CuLa2NiO6, slab model of the (11-20) surface, thickness ~11 Å, S replacing the outermost O atoms by r2SCAN => density of electronic states g(E) within roughly 0.2 eV on either side of the Fermi level 0.249 states/eV per atom
Ag7Au3 (No. 12), (100) surface plane, thickness t = 14.4 Å by HSE06 => density of electronic states g(E) within roughly 0.2 eV on either side of the Fermi level 0.264 states/eV per atom
MoSiTa (No. 46), (010) surface plane, thickness t = 6.0 Å by r²SCAN+SOC => density of electronic states g(E) within roughly 0.2 eV on either side of the Fermi level 0.727 states/eV per atom
Al6Cu3Ir, slab model of the (11-20) surface, film thickness ~8 Å by LDA => density of electronic states g(E) within roughly 0.2 eV on either side of the Fermi level 0.266 states/eV per atom